DFT results

| Formula | Space group | Theory | Remark | Result |
|---|---|---|---|---|
| Na₅HCl₄ | I4/mmm, tetragonal | SevenNet-l3i5 (machine-learned potential) | - | G_VRH 13.70 GPa; Young's modulus (Voigt–Reuss–Hill average) 34.33 GPa; elastic stiffness constant C11 42.21 GPa; elastic stiffness constant C12 16.22 GPa; elastic stiffness constant C13 11.93 GPa; elastic stiffness constant C33 44.05 GPa |
| Ba3Cd4Au4 | Immm | SevenNet-0 (machine-learned potential) | - | G_VRH 11.15 GPa; Young's modulus (Voigt–Reuss–Hill average) 30.57 GPa; ω_max(Γ) of the simulation cell 97.93 1/cm; ν_H 0.371; longitudinal wave velocity of the polycrystalline aggregate 2.489 km s⁻¹; isotropic aggregate V_S 1.127 km s⁻¹ |
| Ru6Co8CuAg | P1 | PET-OMat-S (machine-learned potential) | - | G_VRH 88.35 GPa; Young's modulus (Voigt–Reuss–Hill average) 230.1 GPa; ω_max(Γ) of the simulation cell 279.0 1/cm; ΔH_mix relative to Ru₃Co₄Ag (Cm) and Ru₃Co₄Cu (Cm) 3.070 meV/atom; ν_H 0.302; longitudinal wave velocity of the polycrystalline aggregate 5.497 km s⁻¹ |
| MgSc5Ir4 | P4/mmm | PET-MAD-S 1.6 (machine-learned potential) | - | G_VRH 40.61 GPa; Young's modulus (Voigt–Reuss–Hill average) 105.5 GPa; elastic stiffness constant C11 160.0 GPa; elastic stiffness constant C12 74.17 GPa; elastic stiffness constant C13 75.53 GPa; elastic stiffness constant C33 80.47 GPa |
| CaMg₃Cu₃ | P6₃/m, hexagonal | SevenNet-0 (machine-learned potential) | - | G_VRH 13.61 GPa; Young's modulus (Voigt–Reuss–Hill average) 36.00 GPa; elastic stiffness constant C11 37.90 GPa; elastic stiffness constant C12 20.34 GPa; elastic stiffness constant C13 38.78 GPa; elastic stiffness constant C33 92.24 GPa |
| Hf₆HgPb₂ | P6̄2m, hexagonal | PET-OMAD-S (machine-learned potential) | doubtful: it relaxed to a cell whose proportions differ from the given one's by over 8% | G_VRH 31.22 GPa; Young's modulus (Voigt–Reuss–Hill average) 85.62 GPa; elastic stiffness constant C11 166.8 GPa; elastic stiffness constant C12 87.22 GPa; elastic stiffness constant C13 107.3 GPa; elastic stiffness constant C33 105.7 GPa |
| CsSrSbBr₆ | P312, trigonal | PET-MAD-S 1.6 (machine-learned potential) | - | G_VRH 3.21 GPa; Young's modulus (Voigt–Reuss–Hill average) 8.80 GPa; elastic stiffness constant C11 20.04 GPa; elastic stiffness constant C12 14.01 GPa; elastic stiffness constant C13 9.35 GPa; elastic stiffness constant C33 9.68 GPa |
| BaAu6Ge | R-3m | MACE-MPA-0 (machine-learned potential) | - | G_VRH 11.41 GPa; Young's modulus (Voigt–Reuss–Hill average) 32.52 GPa; elastic stiffness constant C11 108.8 GPa; elastic stiffness constant C12 65.82 GPa; elastic stiffness constant C13 55.53 GPa; elastic stiffness constant C33 90.32 GPa |
| SrMg₂CrN₄ | Pmn2₁, orthorhombic | SevenNet-0 (machine-learned potential) | - | G_VRH 28.47 GPa; Young's modulus (Voigt–Reuss–Hill average) 76.84 GPa; ν_H 0.349; longitudinal wave velocity of the polycrystalline aggregate 5.834 km s⁻¹; isotropic aggregate V_S 2.808 km s⁻¹; elastic-constant Debye temperature T_D 389.6 K |
| ordered TaW₀.₅Mo₀.₅ | P4mm, tetragonal | PET-OMAD-S (machine-learned potential) | - | G_VRH 72.44 GPa; Young's modulus (Voigt–Reuss–Hill average) 196.0 GPa; elastic stiffness constant C11 340.7 GPa; elastic stiffness constant C12 170.1 GPa; elastic stiffness constant C13 164.5 GPa; elastic stiffness constant C33 315.0 GPa |
| ordered Ag₂Si₀.₅Ge₀.₅SeTe₂ | Cm, monoclinic | PET-OMAD-S (machine-learned potential) | - | G_VRH 12.36 GPa; Young's modulus (Voigt–Reuss–Hill average) 34.05 GPa; ω_max(Γ) of the simulation cell 364.8 1/cm; ΔH_mix relative to Ag₂GeSeTe₂ (Cmc21) and Ag₂SiSeTe₂ (Cmc21) -1.351 meV/atom; ν_H 0.377; longitudinal wave velocity of the polycrystalline aggregate 3.245 km s⁻¹ |
| Y₂Pt₂Sn | P4/mbm, tetragonal | PET-OMAD-S (machine-learned potential) | - | G_VRH 38.45 GPa; Young's modulus (Voigt–Reuss–Hill average) 102.8 GPa; elastic stiffness constant C11 145.8 GPa; elastic stiffness constant C12 86.08 GPa; elastic stiffness constant C13 85.66 GPa; elastic stiffness constant C33 135.4 GPa |
| BaAcO2I | I4mm | r²SCAN | - | G_VRH 18.51 GPa; Young's modulus (Voigt–Reuss–Hill average) 47.20 GPa; elastic stiffness constant C11 86.63 GPa; elastic stiffness constant C12 26.90 GPa; elastic stiffness constant C13 18.25 GPa; elastic stiffness constant C33 39.78 GPa |
| Cd₃AlGa₂As₃Se₃ | Cm, monoclinic | PET-OMat-S (machine-learned potential) | - | G_VRH 25.13 GPa; Young's modulus (Voigt–Reuss–Hill average) 64.71 GPa; ω_max(Γ) of the simulation cell 321.2 1/cm; ΔH_mix relative to CdAlAsSe (R3m) and CdGaAsSe (R3m) 0.640 meV/atom; ν_H 0.288; longitudinal wave velocity of the polycrystalline aggregate 4.089 km s⁻¹ |
| FeNi2Pt4 | Immm | EAM (force field) | - | G_VRH 59.33 GPa; Young's modulus (Voigt–Reuss–Hill average) 163.6 GPa; ω_max(Γ) of the simulation cell 228.6 1/cm; ΔH_mix relative to FeNi₆ (Immm) and FePt₆ (Immm) -124.9 meV/atom; ν_H 0.379; longitudinal wave velocity of the polycrystalline aggregate 4.194 km s⁻¹ |
| Ta₄Mo₅ | I4/mmm, tetragonal | PET-MAD-S 1.6 (machine-learned potential) | - | G_VRH 78.67 GPa; Young's modulus (Voigt–Reuss–Hill average) 204.6 GPa; elastic stiffness constant C11 277.6 GPa; elastic stiffness constant C12 130.2 GPa; elastic stiffness constant C13 107.0 GPa; elastic stiffness constant C33 292.2 GPa |
| PbMn₂Br₆ | C2/m, monoclinic | SevenNet-0+D3(BJ) (machine-learned potential) | - | G_VRH 8.41 GPa; Young's modulus (Voigt–Reuss–Hill average) 22.08 GPa; ν_H 0.313 |
| Ru₅Ir₄ | I4/mmm, tetragonal | PET-MAD-S 1.6 (machine-learned potential) | - | G_VRH 168.3 GPa; Young's modulus (Voigt–Reuss–Hill average) 416.7 GPa; elastic stiffness constant C11 506.7 GPa; elastic stiffness constant C12 104.8 GPa; elastic stiffness constant C13 182.5 GPa; elastic stiffness constant C33 431.0 GPa |
| V₇Sn | I4/mmm, tetragonal | MACE-MPA-0 (machine-learned potential) | - | G_VRH 49.53 GPa; Young's modulus (Voigt–Reuss–Hill average) 134.9 GPa; elastic stiffness constant C11 229.0 GPa; elastic stiffness constant C12 129.9 GPa; elastic stiffness constant C13 131.3 GPa; elastic stiffness constant C33 223.0 GPa |
| Ru₅Co₃ | P3m1, trigonal | PET-OMat-S (machine-learned potential) | - | G_VRH 137.7 GPa; Young's modulus (Voigt–Reuss–Hill average) 346.9 GPa; elastic stiffness constant C11 446.2 GPa; elastic stiffness constant C12 153.0 GPa; elastic stiffness constant C13 130.2 GPa; elastic stiffness constant C33 443.0 GPa |
| BaPt₂In | P6₃/mmc, hexagonal | GGA-PBEsol | - | G_VRH 25.08 GPa; Young's modulus (Voigt–Reuss–Hill average) 66.23 GPa; elastic stiffness constant C11 136.6 GPa; elastic stiffness constant C12 69.21 GPa; elastic stiffness constant C13 22.05 GPa; elastic stiffness constant C33 86.55 GPa |
| B₂NP | P4̄m2, tetragonal | PET-OMat-S (machine-learned potential) | - | G_VRH 193.8 GPa; Young's modulus (Voigt–Reuss–Hill average) 449.9 GPa; elastic stiffness constant C11 477.4 GPa; elastic stiffness constant C12 50.37 GPa; elastic stiffness constant C13 113.1 GPa; elastic stiffness constant C33 483.6 GPa |
| LaNi₃Zn₂ | Cmcm, orthorhombic | MACE-MPA-0 (machine-learned potential) | - | G_VRH 33.47 GPa; Young's modulus (Voigt–Reuss–Hill average) 87.73 GPa; ν_H 0.311; longitudinal wave velocity of the polycrystalline aggregate 4.056 km s⁻¹; isotropic aggregate V_S 2.126 km s⁻¹; elastic-constant Debye temperature T_D 277.2 K |
| Ni₄Cu₅ | I4/mmm, tetragonal | MEAM (force field) | - | G_VRH 68.50 GPa; Young's modulus (Voigt–Reuss–Hill average) 180.1 GPa; elastic stiffness constant C11 276.3 GPa; elastic stiffness constant C12 73.92 GPa; elastic stiffness constant C13 136.4 GPa; elastic stiffness constant C33 212.0 GPa |